Computed values

crystal & space group & case & functional & remark & defect formation energy [eV] \\
\hline
Na3Mn2SbO6 & C2/m & neutral Mn vacancy, 48-atom cell, from the pure elements & vdW-DF2 & doubtful: it includes the strain energy of another functional's geometry & 0.51 \\
Cu7Zn & Fm-3m & neutral Cu vacancy (next to 10 Cu and 2 Zn), 32-atom cell, Cu-rich & PET-OMat-S (machine-learned potential) & - & 1.03 \\
tetragonal Sr$_2$ScO$_3$F & P4/nmm & neutral V$_{Sr}$ (5-fold site), relative to the pure elements, supercell of 28 atoms & r2SCAN+D3(BJ)-ATM & - & 9.28 \\
trigonal V$_6$Ge$_2$P & P31m & neutral Ge$_{V}$ (13-fold site), relative to the pure elements, supercell of 27 atoms & PET-OMat-S (machine-learned potential) & - & 2.02 \\
monoclinic Ti$_2$PtPdGe$_2$ & Pm & neutral V$_{Ge}$ (site 6 of 8), relative to the pure elements, supercell of 48 atoms & PBEsol & - & 4.14 \\
tetragonal ordered Sr$_{0.25}$Ca$_{0.75}$Au & P4/mmm & neutral V$_{Ca}$ (site 2 of 3), relative to the pure elements, supercell of 32 atoms & r2SCAN & - & 1.52 \\
tetragonal PtCu$_6$Zn & P4/mmm & neutral V$_{Cu}$ (site 2 of 2), relative to the pure elements, supercell of 32 atoms & PBEsol & - & 1.17 \\
Mg3AgCu2 & P4/mmm & neutral C interstitial, 24-atom cell, from the pure elements & PBEsol & - & 1.77 \\
TaMoSe3Te & Pmm2 & neutral Mo-on-Ta antisite (next to 6 Se), 24-atom cell, from the pure elements & HSE06 & doubtful: it includes the strain energy of another functional's geometry & 0.74 \\
Mg2YAg & Cmcm & neutral Mg vacancy, 32-atom cell, from the pure elements & PBEsol & - & 1.57 \\
triclinic InGa$_6$Sb$_7$ & P1 & neutral V$_{Sb}$ (site 5 of 7), relative to the pure elements, supercell of 28 atoms & mBEEF & doubtful: it includes the strain energy of another functional's geometry & 3.26 \\
monoclinic Na$_2$AcSbTe$_4$ & P2/m & neutral Te$_{i}$, relative to the pure elements, supercell of 32 atoms & PET-OMat-S (machine-learned potential) & - & 0.47 \\
Hf$_3$AlC$_2$ MAX phase & - & neutral V$_{Hf}$ (6-fold site), relative to the pure elements, supercell of 36 atoms & PET-MAD-S 1.6 (machine-learned potential) & - & 6.97 \\
La2Zn4Ga3Sn & P-4m2 & neutral B interstitial, 30-atom cell, from the pure elements & HSE06 & doubtful: it includes the strain energy of another functional's geometry & 3.17 \\
triclinic ordered MoS$_{0.25}$Se$_{1.25}$Te$_{0.5}$ & P1 & neutral V$_{Mo}$ (site 2 of 4), relative to the pure elements, supercell of 24 atoms & LDA & doubtful: it includes the strain energy of another functional's geometry & 3.99 \\
tetragonal Y$_2$Pd$_6$B & P4/mmm & neutral V$_{Pd}$ (13-fold site), relative to the pure elements, supercell of 36 atoms & rMS-RPBEl & doubtful: it includes the strain energy of another functional's geometry & 2.05 \\
MgCu2Zn10 & P-1 & neutral Zn vacancy (14-fold site), 26-atom cell, from the pure elements & r2SCAN+D3(BJ) & doubtful: it includes the strain energy of another functional's geometry & 0.63 \\
cubic UO$_2$ & Fm$\bar{3}$m & neutral V$_{U}$, supercell size: 24 atoms, chemical potential limit: O-rich & SevenNet-0 (machine-learned potential) & - & -5.44 \\
monoclinic ordered In$_{0.4}$Ga$_{0.4}$Al$_{0.2}$N & Cm & neutral O$_{i}$, relative to the pure elements, supercell of 30 atoms & r2SCAN & - & 0.58 \\
B4P2AsSb & P-4m2 & neutral As vacancy, 32-atom cell, from the pure elements & LDA & doubtful: it includes the strain energy of another functional's geometry & 5.43 \\
tetragonal Y$_2$Ni$_3$ZnGa$_4$ & P$\bar{4}$m2 & neutral Zn$_{Ni}$ (4-fold site), relative to the pure elements, supercell of 30 atoms & LDA & doubtful: it includes the strain energy of another functional's geometry & -0.23 \\
tetragonal Rb$_2$MgMnF$_6$ & P4/mmm & neutral V$_{Rb}$, relative to the pure elements, supercell of 30 atoms & r2SCAN & not the ground state & 3.88 \\
trigonal Hf$_6$PtTe$_2$ & P31m & neutral Hf$_{Te}$, relative to the pure elements, supercell of 27 atoms & OFR2 & doubtful: it includes the strain energy of another functional's geometry & 2.23 \\
monoclinic ordered Hf$_{0.5}$Ti$_{0.5}$GeO$_4$ & P2 & neutral V$_{O}$ (site 3 of 4), relative to the pure elements, supercell of 24 atoms & MACE-MPA-0 (machine-learned potential) & - & 3.57 \\